Computed values

Task: estimate the HISS result for a near-interfacial (V_O + NH) defect in a-SiO2/a-InGaZnO4 heterostructure model 2 (z = 2.3 Å into amorphous InGaZnO4, with z = 0 at interface 1) (remark: one site in one model; the passivant doesn't stay bonded at the defect; includes a wider rearrangement of the stack; not checked against measurements).
Answer: energy released on binding a free NH radical (positive if bound), charge +1 throughout 4.32 eV

Task: estimate the DFT-HSE06 result for an O vacancy with added NH near the a-Al2O3/a-InGaZnO4 interface (z = 0.4 Å into amorphous Al2O3, with z = 0 at interface 2) (remark: one site in one model; not checked against measurements).
Answer: energy released on binding a free NH radical (positive if bound), charge 0 throughout 5.20 eV